Formula  Method  r2SCAN electron-phonon resistivity at 300 K in the lowest-resistivity direction [μΩ-cm]  Resistivity anisotropy ρ_max/ρ_min (r2SCAN)  Phonon contribution to the resistivity at 77 K (Ziman formula, r2SCAN meta-GGA) [μΩ-cm]  r2SCAN phonon-limited TCR at 300 K [% per K]  Drude relaxation time at 300 K (r2SCAN) [fs]  Drude plasma frequency calculated with r2SCAN [eV]
CsCl-type nickel monoaluminide  r2SCAN meta-GGA  5.48  1  0.76  0.37  16.8  7.30